Relaxed structures from a DFT study of Cu substituting for Si at the coincidence interface of B20 CoSi(001) with O-terminated α-quartz SiO2(0001)

They can include metastable forms and reference structures, such as a clean host or a free molecule. Learned potentials proposed many of the starting structures, and made any amorphous part.

A periodic cell (Co81CuO84Si115, net moment 23.2 μB), relaxed in r2SCAN with the first 53 atoms held:
281
Lattice="8.7644 0 0 -4.3822 17.5288 0 0.4487 0.4788 22.386" pbc="T T T"
Si 4.961 2.106 0.055
Si 5.24 7.024 0.192
Co 1.742 8.999 0.379
Si 0.798 11.449 0.407
Si 0.875 2.585 0.453
Si -3.545 15.672 0.505
Si 0.904 15.664 0.513
Co 1.72 0.313 0.612
Co 6.08 4.742 0.554
Co 1.71 4.808 0.555
Si 0.775 6.864 0.585
Co 6.117 9.206 0.722
Co 1.696 13.531 0.729
Co 6.09 0.322 0.773
Co -2.66 13.545 0.801
Si -0.496 4.602 1.247
Si 8.269 0.207 1.279
Si -0.508 8.976 1.32
Si 3.877 13.313 1.329
Si 3.868 0.141 1.441
Co 3.057 2.437 1.383
Si 3.843 4.599 1.356
Co -1.408 6.84 1.446
Co 3.075 6.915 1.446
Si 3.875 9.056 1.356
Co -1.292 11.284 1.366
Si -0.504 13.457 1.439
Co 7.423 2.461 1.516
Co 2.893 11.208 1.535
Co -1.381 15.606 1.588
Co 3.031 15.618 1.562
Si 5.923 9.866 20.24
Si 1.779 1.91 20.289
Si 1.935 6.838 20.293
Si 1.665 12.05 20.29
Si -2.712 14.77 20.303
Si 1.408 17.558 20.334
Si 5.902 5.007 20.362
O 5.599 11.293 20.96
O 2.257 5.487 21.055
O 2.32 0.68 21.152
O 5.605 1.396 21.216
O 0.958 2.953 21.24
O -2.026 13.551 21.185
O 5.63 6.295 21.336
O 5.339 15.816 21.296
O 1.158 16.252 21.252
O 1.503 8 21.426
O 6.083 8.739 21.401
O 1.635 10.843 21.438
O 1.351 13.187 21.415
O 6.093 3.86 21.544
Si -2.283 12.115 22.076
Co 0.812 1.566 2.698
Co 5.18 1.576 2.747
Si 1.702 3.8 2.696
Si 6.034 3.77 2.687
Co 0.808 5.926 2.732
Co 5.168 5.909 2.719
Si 6.026 8.145 2.748
Si 1.688 8.168 2.71
Co 0.77 10.271 2.669
Co 5.175 10.328 2.792
Si -2.737 12.507 2.773
Si 1.656 12.556 2.796
Co 5.146 14.695 2.797
Si -2.723 16.946 2.775
Si 1.688 16.935 2.81
Co 0.789 14.712 2.85
Si -1.338 5.958 3.536
Si -1.368 10.343 3.538
Si 3.039 1.591 3.556
Si 7.433 1.582 3.569
Co -0.426 3.712 3.646
Co 3.931 3.713 3.635
Si 3.043 5.97 3.56
Co -0.434 8.104 3.64
Si 3.035 10.337 3.586
Si -1.363 14.726 3.641
Si 3.035 14.733 3.629
Co 3.927 8.095 3.652
Co -0.452 12.463 3.668
Co 3.909 12.475 3.708
Co -0.436 16.872 3.714
Co 3.947 16.885 3.681
Co 1.726 0.29 4.925
Co 6.117 0.293 4.945
Co 1.75 4.636 4.893
Co 6.131 4.624 4.857
Co 1.72 9.044 4.896
Co 6.091 9.01 4.902
Co -2.673 13.406 4.937
Si 0.874 2.415 4.966
Si 5.23 2.406 4.963
Si 0.867 6.769 4.958
Si 5.232 6.756 4.956
Si 0.832 11.156 4.984
Si 5.242 11.16 4.992
Co 1.725 13.392 4.954
Si -3.551 15.55 5.013
Si 0.846 15.555 5.063
Si 8.233 0.197 5.832
Co 2.998 2.411 5.841
Co 7.358 2.474 5.824
Si -0.503 4.612 5.76
Si 3.869 4.569 5.792
Co -1.388 6.824 5.784
Co 2.992 6.812 5.841
Si 3.853 8.945 5.793
Si -0.544 8.98 5.768
Co -1.388 11.21 5.843
Si -0.51 13.355 5.809
Si 3.854 13.368 5.83
Co -1.41 15.628 5.842
Si 3.837 0.202 5.858
Co 2.94 11.232 5.868
Co 2.971 15.613 5.868
Co 0.774 1.534 7.079
Co 5.201 1.496 7.079
Co 0.829 5.896 7.101
Co 5.195 5.886 7.089
Si 6.04 8.123 7.131
Co 0.817 10.234 7.094
Co 5.131 10.278 7.108
Si 1.72 3.742 7.173
Si 6.077 3.728 7.24
Si 1.697 8.107 7.184
Si -2.737 12.522 7.188
Co 0.811 14.674 7.194
Co 5.146 14.7 7.156
Si -2.73 16.919 7.233
Si 1.651 16.933 7.333
Si 1.649 12.483 7.393
Si -1.396 14.636 7.821
Co 3.938 3.676 7.941
Co -0.406 3.76 7.938
Si 7.456 6.001 7.943
Si 7.395 1.523 7.973
Si 3.096 5.896 8.042
Co -0.458 8.102 7.956
Si 2.995 10.289 7.966
Si -1.273 10.395 8.021
Co 3.912 12.465 8
Co -0.551 12.557 8.027
Si 2.979 14.698 7.957
Si 3.142 1.574 8.085
Co 3.901 8.069 8.072
Co 3.88 16.916 8.08
Co -0.516 16.805 8.248
Co 6.113 9.057 9.18
Co 1.662 0.384 9.257
Co 1.673 4.648 9.302
Co 6.238 4.739 9.254
Si 5.248 6.756 9.411
Co 1.716 8.962 9.383
Co -2.733 13.395 9.351
Si 0.688 2.418 9.523
Si 0.786 6.813 9.459
Si 5.22 11.125 9.454
Co 0.645 11.158 9.529
Co 1.75 16.022 9.464
Co 5.418 0.903 9.62
Co 1.959 13.413 9.572
Si -2.535 15.718 9.65
Co 7.164 2.668 9.835
Co -0.253 14.524 9.775
Co 4.087 15.106 9.849
Si -0.54 9.119 10.032
Co 2.942 11.103 10.003
Cu 4.038 4.716 10.101
Co 2.94 2.415 10.231
Si -0.477 4.722 10.227
Co -1.342 7.005 10.16
Si 4.003 9.069 10.167
Si 3.225 17.701 10.189
Co 2.88 6.835 10.255
Si -1.067 12.362 10.417
Si -0.854 17.635 10.524
Si 4.066 12.949 10.587
Si 1.676 14.793 11.314
Si 5.687 2.241 11.395
Si 1.918 5.165 11.44
Si 1.609 10.062 11.462
O 4.038 8.138 11.609
O 3.781 17.728 11.762
O 4.276 2.976 11.941
O 0.209 4.968 11.925
O 7.123 6.817 12.024
O -1.329 12.086 12.028
O 0.199 14.87 12.084
O -1.141 17.053 12.061
O 4.324 12.822 12.215
O 0.154 9.966 12.276
O 2.645 14.804 12.63
O 6.46 1.913 12.819
O 2.507 9.781 12.822
O 2.523 4.64 12.865
Si -0.689 5.997 12.966
Si 7.825 1.047 13.106
Si 3.622 8.657 13.113
Si -0.572 11.154 13.118
Si -0.454 15.993 13.079
Si 3.636 3.571 13.337
Si 3.681 13.781 13.338
O 0.308 1.978 13.581
O 0.459 6.856 13.706
O 4.877 9.315 13.845
O 0.499 12.068 13.905
O 0.626 16.806 13.944
O 7.343 5.017 14.021
O 3.013 7.458 14.005
O 4.81 14.688 14.002
O 2.892 2.377 14.117
O -1.534 10.411 14.148
O -1.427 15.207 14.082
O 4.77 4.305 14.176
O 3.116 17.574 14.329
O 2.963 12.867 14.448
Si 1.43 2.058 14.76
Si 1.633 7.091 14.783
Si 6.043 9.642 14.897
Si -2.663 14.64 14.944
Si 6.14 4.566 14.992
Si 1.606 12.268 15.066
Si 1.759 17.094 15.057
O 1.508 0.625 15.482
O -2.407 13.133 15.49
O 1.861 5.759 15.65
O 6.558 8.262 15.564
O 6.552 3.197 15.732
O 1.207 8.315 15.743
O 1.964 10.855 15.746
O 1.106 3.226 15.83
O 2.095 15.726 15.841
O 5.514 10.65 16.044
O 5.62 0.727 16.059
O 5.84 5.742 16.052
O 1.039 13.311 16.169
O -2.955 15.583 16.206
Si 1.473 9.617 16.648
Si 1.43 4.576 16.662
Si 6.096 7.197 16.695
Si 5.862 12.109 16.65
Si -3.01 17.112 16.707
Si 5.991 2.12 16.806
Si 1.471 14.69 16.911
O 4.706 7.707 17.337
O 4.495 12.632 17.327
O 0.085 10.03 17.363
O 4.676 2.723 17.511
O 0.076 4.973 17.455
O 0.154 15.356 17.547
O 4.344 17.295 17.477
O 2.67 4.403 17.677
O 2.616 9.31 17.739
O -1.711 11.963 17.745
O -1.718 17.307 17.652
O 7.258 7.074 17.813
O 7.164 1.877 17.883
O 2.6 14.364 18.024
Si 3.806 8.477 18.43
Si -0.643 10.971 18.448
Si 3.771 3.59 18.533
Si -0.538 5.996 18.549
Si -0.684 16.385 18.479
Si 8.156 0.809 18.585
Si 3.767 13.381 18.555
O 0.691 1.555 19.141
O 0.337 17.448 19.137
O 4.731 9.536 19.23
O 0.461 11.858 19.235
O 4.745 4.637 19.323
O 0.665 6.772 19.271
O 4.901 14.192 19.343
O 3.201 7.414 19.464
O -1.426 10.004 19.482
O 3.054 12.273 19.515
O -1.512 15.448 19.492
O 3.046 2.634 19.581
O 7.312 5.176 19.61
O 2.911 17.565 19.717

A periodic cell (Co81CuO84Si115, net moment 25.7 μB), relaxed in r2SCAN with the first 53 atoms held:
281
Lattice="8.7644 0 0 -4.3822 17.5288 0 0.4487 0.4788 22.386" pbc="T T T"
Si 4.961 2.106 0.055
Si 5.24 7.024 0.192
Co 1.742 8.999 0.379
Si 0.798 11.449 0.407
Si 0.875 2.585 0.453
Si -3.545 15.672 0.505
Si 0.904 15.664 0.513
Co 1.72 0.313 0.612
Co 6.08 4.742 0.554
Co 1.71 4.808 0.555
Si 0.775 6.864 0.585
Co 6.117 9.206 0.722
Co 1.696 13.531 0.729
Co 6.09 0.322 0.773
Co -2.66 13.545 0.801
Si -0.496 4.602 1.247
Si 8.269 0.207 1.279
Si -0.508 8.976 1.32
Si 3.877 13.313 1.329
Si 3.868 0.141 1.441
Co 3.057 2.437 1.383
Si 3.843 4.599 1.356
Co -1.408 6.84 1.446
Co 3.075 6.915 1.446
Si 3.875 9.056 1.356
Co -1.292 11.284 1.366
Si -0.504 13.457 1.439
Co 7.423 2.461 1.516
Co 2.893 11.208 1.535
Co -1.381 15.606 1.588
Co 3.031 15.618 1.562
Si 5.923 9.866 20.24
Si 1.779 1.91 20.289
Si 1.935 6.838 20.293
Si 1.665 12.05 20.29
Si -2.712 14.77 20.303
Si 1.408 17.558 20.334
Si 5.902 5.007 20.362
O 5.599 11.293 20.96
O 2.257 5.487 21.055
O 2.32 0.68 21.152
O 5.605 1.396 21.216
O 0.958 2.953 21.24
O -2.026 13.551 21.185
O 5.63 6.295 21.336
O 5.339 15.816 21.296
O 1.158 16.252 21.252
O 1.503 8 21.426
O 6.083 8.739 21.401
O 1.635 10.843 21.438
O 1.351 13.187 21.415
O 6.093 3.86 21.544
Si -2.283 12.115 22.076
Co 0.817 1.559 2.705
Si 1.705 3.803 2.693
Si 6.035 3.773 2.681
Co 0.808 5.928 2.729
Co 5.172 5.915 2.716
Si 6.025 8.149 2.746
Si 1.688 8.174 2.708
Co 0.769 10.274 2.673
Co 5.181 1.568 2.753
Co 5.171 10.334 2.8
Si -2.743 12.509 2.778
Si 1.653 12.557 2.8
Co 0.785 14.715 2.842
Co 5.141 14.696 2.798
Si -2.724 16.94 2.773
Si 1.687 16.931 2.799
Si -1.337 5.958 3.534
Si -1.37 10.347 3.54
Si 3.043 1.603 3.559
Si 7.442 1.596 3.568
Co -0.417 3.712 3.643
Co 3.938 3.714 3.62
Si 3.044 5.97 3.553
Co -0.438 8.107 3.638
Co 3.928 8.101 3.649
Si 3.031 10.347 3.591
Si -1.364 14.718 3.633
Si 3.029 14.73 3.624
Co -0.458 12.462 3.673
Co 3.908 12.488 3.737
Co -0.441 16.872 3.723
Co 3.94 16.896 3.686
Co 1.747 0.276 4.911
Co 6.145 0.294 4.916
Co 1.744 4.636 4.887
Co 6.133 4.621 4.856
Si 0.861 6.768 4.949
Si 5.238 6.759 4.946
Co 1.715 9.048 4.896
Co 6.093 9.015 4.906
Co -2.675 13.427 4.95
Si 0.883 2.409 4.974
Si 5.24 2.409 4.962
Si 0.828 11.16 4.994
Si 5.236 11.168 5.008
Co 1.727 13.398 4.969
Si -3.557 15.554 5.01
Si 0.853 15.559 5.037
Si 3.867 0.216 5.848
Co 3.026 2.427 5.843
Co 7.372 2.463 5.815
Si -0.501 4.605 5.757
Si 3.873 4.577 5.763
Co -1.385 6.816 5.785
Co 2.992 6.819 5.814
Si -0.544 8.978 5.772
Si 3.85 8.953 5.788
Si -0.536 13.327 5.814
Co 2.968 15.666 5.785
Si 8.248 0.201 5.861
Co -1.4 11.21 5.871
Co 2.94 11.234 5.878
Si 3.828 13.402 5.913
Co -1.42 15.653 5.855
Co 0.774 1.54 7.102
Co 5.246 1.48 7.072
Si 1.701 3.734 7.142
Co 0.832 5.895 7.095
Co 5.192 5.881 7.076
Si 6.046 8.122 7.121
Co 0.816 10.234 7.094
Co 5.133 10.267 7.111
Co 0.684 14.675 7.123
Co 5.228 14.731 7.138
Si 6.096 3.72 7.218
Si 1.688 8.114 7.167
Si -2.737 12.533 7.222
Si -2.729 16.956 7.231
Si 1.723 16.873 7.348
Si 1.678 12.545 7.395
Si 7.458 5.976 7.943
Cu 2.92 14.622 7.917
Si -1.418 14.67 7.892
Si 7.401 1.521 7.988
Si 3.199 1.582 8.046
Co 3.949 3.717 7.97
Co -0.415 3.768 7.957
Si 3.04 5.934 7.952
Co -0.454 8.082 7.958
Si 2.983 10.277 7.972
Si -1.255 10.39 8.046
Co 3.931 12.391 8.045
Co 3.892 8.057 8.064
Co -0.51 12.569 8.095
Co -0.469 16.82 8.157
Co 3.938 16.923 8.231
Co 1.749 0.448 9.249
Co 6.168 4.711 9.249
Co 6.12 9.037 9.182
Co 1.714 4.618 9.297
Si 5.302 6.802 9.35
Co 1.727 8.912 9.389
Co -2.766 13.404 9.374
Si 0.707 2.422 9.546
Si 0.816 6.789 9.46
Co 0.63 11.082 9.54
Si 5.228 11.097 9.483
Si -2.909 15.756 9.517
Co 5.466 0.876 9.612
Co 1.647 16.13 9.573
Co 1.817 13.253 9.677
Co -0.25 14.582 9.81
Co 7.177 2.672 9.86
Si 4.04 4.715 9.943
Si -0.54 9.067 10.038
Co 2.942 11.033 10.035
Co 3.825 15.021 10.022
Co -1.333 6.96 10.146
Si 7.673 0.25 10.234
Co 3.063 2.488 10.213
Si -0.495 4.713 10.207
Co 2.969 6.682 10.241
Si 4.008 9.02 10.169
Si -1.028 12.42 10.434
Si -0.812 17.537 10.471
Si 4.049 12.877 10.629
Si 5.744 2.169 11.431
Si 1.902 5.11 11.445
Si 1.684 14.747 11.361
Si 1.603 10.015 11.48
O 4.029 8.041 11.589
O 3.838 17.702 11.804
O 0.216 4.942 11.921
O 4.286 2.795 11.995
O 7.109 6.768 12.021
O -1.294 12.104 12.037
O -1.129 17.035 12.032
O 0.207 14.858 12.126
O 0.163 9.959 12.312
O 4.298 12.731 12.262
O 2.646 14.755 12.684
O 2.544 4.538 12.828
O 2.513 9.696 12.824
O 6.511 1.871 12.858
Si -0.679 5.978 12.963
Si 7.878 1.017 13.149
Si 3.642 8.582 13.098
Si -0.555 11.163 13.13
Si -0.445 16.009 13.088
Si 3.664 3.496 13.348
Si 3.698 13.732 13.373
O 0.352 1.962 13.611
O 0.484 6.844 13.676
O 4.908 9.259 13.799
O 0.526 12.069 13.914
O 0.651 16.839 13.921
O 7.382 5.001 14.039
O 3.043 7.395 14.015
O 4.854 14.652 13.973
O 4.809 4.286 14.121
O -1.407 15.25 14.126
O 2.929 2.359 14.21
O -1.535 10.43 14.153
O 3.156 17.545 14.369
O 2.992 12.857 14.52
Si 1.453 2.032 14.808
Si 1.644 7.059 14.776
Si 6.041 9.636 14.875
Si 6.153 4.556 14.981
Si -2.645 14.632 14.951
Si 1.616 12.253 15.094
Si 1.769 17.086 15.06
O 1.512 0.588 15.501
O -2.385 13.124 15.492
O 1.84 5.717 15.634
O 6.563 8.268 15.566
O 6.548 3.194 15.739
O 1.223 8.285 15.735
O 1.958 10.828 15.752
O 2.069 15.704 15.83
O 1.099 3.187 15.879
O 5.83 5.744 16.022
O 5.479 10.648 16.005
O 5.631 0.718 16.064
O 1.032 13.286 16.197
O -2.987 15.552 16.22
Si 1.477 9.585 16.649
Si 5.863 12.089 16.636
Si 1.428 4.554 16.677
Si 6.1 7.19 16.683
Si -3.02 17.079 16.725
Si 5.993 2.113 16.811
Si 1.469 14.674 16.918
O 4.714 7.691 17.341
O 4.508 12.618 17.332
O 0.093 9.986 17.377
O 4.675 2.712 17.514
O 0.08 4.956 17.472
O 4.337 17.277 17.494
O 0.158 15.339 17.565
O 2.681 4.408 17.679
O 2.625 9.287 17.735
O -1.705 11.917 17.721
O -1.722 17.278 17.66
O 7.265 7.058 17.796
O 7.167 1.874 17.887
O 2.615 14.363 18.016
Si 3.816 8.464 18.432
Si -0.634 10.947 18.446
Si 3.776 3.586 18.535
Si -0.678 16.374 18.49
Si 8.157 0.805 18.592
Si -0.535 5.992 18.552
Si 3.776 13.375 18.552
O 0.695 1.554 19.138
O 0.341 17.448 19.134
O 4.737 9.532 19.225
O 0.465 11.846 19.228
O 4.751 4.635 19.319
O 0.668 6.777 19.267
O 4.907 14.193 19.337
O 3.209 7.408 19.471
O -1.421 9.996 19.491
O 3.055 12.275 19.516
O -1.5 15.443 19.509
O 3.047 2.635 19.583
O 7.314 5.181 19.616
O 2.914 17.567 19.726

A slab (Co81CuO84Si115, net moment 18.1 μB), relaxed in r2SCAN with the first 53 atoms held:
281
Lattice="8.7644 0 0 -4.3822 17.5288 0 0 0 35.24" pbc="T T F"
Si 1.779 1.91 15.223
Si 1.935 6.838 15.227
Si 5.923 9.866 15.174
Si 1.665 12.05 15.224
Si -2.712 14.77 15.237
Si 5.79 0.029 15.268
Si 5.902 5.007 15.296
O 5.599 11.293 15.894
O 2.257 5.487 15.989
O 2.32 0.68 16.086
O -2.026 13.551 16.119
O 5.605 1.396 16.151
O 0.958 2.953 16.174
O -3.425 15.816 16.23
O 1.158 16.252 16.186
O 5.63 6.295 16.271
O 6.083 8.739 16.335
O 1.351 13.187 16.349
O 1.503 8 16.36
O 1.635 10.843 16.373
O 6.093 3.86 16.478
Si -2.283 12.115 17.011
Si 5.41 2.585 17.376
Si 5.689 7.503 17.513
Co 2.191 9.478 17.699
Si 1.246 11.928 17.727
Si 1.324 3.064 17.773
Si 1.353 16.142 17.834
Si -3.097 16.15 17.826
Co 2.169 0.791 17.932
Co 6.529 5.221 17.875
Co 2.159 5.287 17.875
Si 1.224 7.343 17.906
Co -2.199 9.685 18.043
Co 2.145 14.01 18.05
Co 6.538 0.801 18.093
Co -2.212 14.024 18.121
Si -0.047 0.686 18.599
Si -0.047 5.081 18.567
Si -0.059 9.455 18.641
Si 4.325 13.792 18.649
Co 3.506 2.916 18.703
Si 4.292 5.077 18.677
Si 4.324 9.534 18.676
Co -0.844 11.763 18.687
Si 4.316 0.619 18.761
Co 7.871 2.94 18.836
Co -0.959 7.318 18.767
Co 3.523 7.393 18.766
Si -0.055 13.936 18.759
Co 3.342 11.687 18.855
Co -0.933 16.084 18.909
Co 3.48 16.097 18.883
O 3.846 3.489 6.539
O -0.76 5.772 6.505
O 3.689 8.125 6.612
O -0.447 11.112 6.557
O -0.421 16.077 6.575
O 7.136 1.27 6.732
O 3.517 12.852 6.782
O 6.393 2.264 7.756
O 1.088 4.45 7.753
O 1.148 9.532 7.795
O 1.082 14.442 7.927
O 2.403 15.054 7.934
O 2.388 5.029 8.034
Si -0.183 5.534 7.994
Si 3.532 3.785 8.101
Si 3.531 8.799 8.071
O 2.456 10.097 8.077
Si -0.075 10.658 8.059
Si 3.465 13.757 8.114
Si -0.101 15.625 8.087
Si 7.648 1.364 8.268
O 4.852 14.471 8.535
O 0.298 2 8.616
O 4.865 9.47 8.676
O 0.431 6.814 8.756
O -1.315 9.951 8.805
O -1.336 14.919 8.846
O 2.892 2.535 8.914
O 4.758 4.42 8.935
O 7.415 4.909 8.925
O 0.467 11.816 9.042
O 0.448 16.808 9.044
O 3.004 7.642 9.075
O 7.362 0.178 9.311
O 2.984 12.824 9.345
Si 6.142 9.566 9.65
Si -2.715 14.599 9.605
Si 1.507 2.201 9.672
Si 6.115 4.528 9.796
Si 1.615 7.199 9.772
Si 1.658 12.226 10.037
Si 1.664 17.111 10.048
O 6.433 8.155 10.387
O -2.512 13.225 10.436
O 1.643 0.842 10.512
O 6.429 3.109 10.526
O 1.102 8.456 10.65
O 1.169 3.41 10.69
O -3.093 15.757 10.665
O 1.902 5.973 10.783
O 5.811 10.658 10.804
O 2.119 15.772 10.825
O 5.869 5.643 10.95
O 2.118 10.934 10.894
O 5.532 0.691 11.113
O 1.07 13.339 11.065
Si -2.838 12.092 11.52
Si -2.985 17.125 11.494
Si 1.472 4.676 11.627
Si 6.084 7.117 11.561
Si 1.506 9.649 11.634
Si 5.979 2.116 11.723
Si 1.544 14.667 11.845
O 4.731 7.599 12.31
O 4.55 12.433 12.308
O 0.101 4.944 12.449
O 0.128 10.053 12.37
O 4.407 17.284 12.362
O 4.73 2.749 12.514
O -1.695 17.083 12.465
O -1.659 12.01 12.645
O 0.271 15.274 12.617
O 7.235 1.897 12.723
O 2.69 4.416 12.651
O -1.487 7.055 12.671
O 2.617 9.189 12.705
O 2.718 14.292 12.896
Si 8.18 0.797 13.449
Si 3.838 8.403 13.372
Si -0.638 11.012 13.387
Si -0.651 16.326 13.415
Si 3.779 3.596 13.491
Si -0.539 6.011 13.468
Si 3.831 13.284 13.467
O 0.698 1.522 14.086
O 0.284 17.456 14.109
O 0.655 6.792 14.222
O 4.75 9.493 14.163
O 0.441 11.906 14.205
O 4.721 4.651 14.303
O 4.941 14.137 14.267
O -1.427 10.051 14.434
O 3.054 2.633 14.541
O 3.242 7.379 14.456
O 3.068 12.246 14.477
O -1.494 15.451 14.475
O 7.267 0.055 14.585
O 7.304 5.21 14.551
Co 1.251 2.033 20.025
Si 6.474 4.246 20.006
Si 2.146 4.276 20.017
Co 5.619 6.394 20.033
Si 2.136 8.649 20.027
Co 1.223 10.75 19.995
Co 5.62 2.048 20.087
Co 1.253 6.405 20.054
Si 6.481 8.627 20.066
Co 5.627 10.807 20.118
Si -2.286 12.991 20.099
Si 2.11 13.037 20.115
Co -3.167 15.182 20.122
Si -2.28 17.413 20.117
Si 2.13 17.413 20.126
Co 1.238 15.191 20.17
Si 3.475 2.074 20.886
Si 7.873 2.069 20.902
Co 4.372 4.192 20.947
Si -0.894 6.437 20.858
Si 3.49 6.445 20.874
Si -0.911 10.833 20.863
Si 3.489 10.826 20.913
Si 3.489 15.206 20.948
Co 0.022 4.187 20.967
Co 0.008 8.585 20.97
Co 4.385 8.582 20.975
Co 0.009 12.947 21.001
Co 4.362 12.951 21.036
Si -0.916 15.204 20.97
Co 0.008 17.352 21.045
Co 4.375 17.357 21.034
Co 2.175 5.112 22.216
Co 6.564 5.111 22.179
Co -2.202 9.501 22.223
Co 2.178 9.523 22.211
Co 2.163 0.759 22.254
Co 6.569 0.761 22.271
Si 1.307 2.882 22.305
Si 5.664 2.889 22.291
Si 1.308 7.246 22.267
Si 5.695 7.248 22.271
Si 1.29 11.634 22.317
Si 5.706 11.646 22.334
Co -2.213 13.878 22.274
Co 2.193 13.883 22.28
Si -3.093 16.02 22.344
Si 1.295 16.031 22.373
Si -0.075 5.085 23.085
Si 4.307 5.069 23.09
Co -0.939 7.314 23.126
Co 3.45 7.297 23.118
Si -0.086 9.47 23.107
Si 4.33 9.451 23.112
Si -0.072 13.838 23.14
Si -0.075 0.694 23.168
Si 4.268 0.691 23.176
Co 3.434 2.93 23.175
Co 7.789 2.953 23.154
Co -0.928 11.683 23.189
Co 3.418 11.707 23.187
Si 4.326 13.834 23.172
Co -0.974 16.105 23.19
Co 3.423 16.076 23.207
Co 5.597 2.011 24.415
Co 1.253 6.373 24.405
Co 5.635 6.377 24.404
Si 2.157 8.603 24.425
Co 1.281 10.725 24.43
Co 1.231 2.021 24.461
Si 2.119 4.237 24.506
Si 6.502 4.261 24.515
Si 6.532 8.624 24.5
Co 5.644 10.759 24.456
Co 1.295 15.127 24.472
Co -3.15 15.153 24.493
Si -2.23 12.994 24.576
Si 2.148 12.965 24.638
Si -2.295 17.382 24.621
Si 2.097 17.384 24.604
Si -0.926 15.15 25.209
Si 3.462 2.074 25.348
Si 7.867 2.106 25.302
Co -0.017 4.242 25.338
Co 4.371 4.224 25.334
Si 3.53 6.442 25.304
Si -0.873 6.452 25.305
Co 0.005 8.589 25.304
Co 4.408 8.56 25.308
Si 3.523 10.823 25.349
Co -0.017 13.027 25.344
Co 4.413 12.945 25.394
Si 3.524 15.114 25.413
Co 4.298 17.386 25.367
Si -0.776 10.869 25.451
Co -0.041 17.352 25.462
Co 2.245 9.424 26.521
Co 6.466 0.999 26.641
Co 2.156 5.165 26.59
Co 6.529 5.199 26.602
Si 1.34 7.33 26.614
Co -2.165 9.517 26.596
Co 2.125 0.8 26.714
Co -2.204 13.921 26.777
Co 2.202 16.276 26.793
Si 1.234 2.978 26.907
Si 5.674 7.309 26.884
Co 1.131 11.451 26.938
Si 5.738 11.615 26.924
Co 2.153 13.713 26.857
Si 5.606 3.079 26.988
Co 0.212 15.159 27.101
Co -3.922 16.026 27.335
Si -0.138 0.839 27.447
Co 3.48 7.349 27.448
Si -1.642 16.287 27.386
Si 4.349 0.895 27.51
Co 3.417 3.024 27.47
Co 7.814 3.007 27.456
Si 4.279 5.184 27.53
Co -0.855 7.351 27.487
Si -0.039 9.487 27.542
Si 4.402 9.456 27.499
Co 3.488 11.566 27.486
Si -0.153 5.092 27.572
Si -0.269 13.033 27.628
Si 4.426 13.634 27.629
Si 2.87 15.2 28.614
Cu 1.357 6.464 28.663
Si 2.141 10.178 28.749
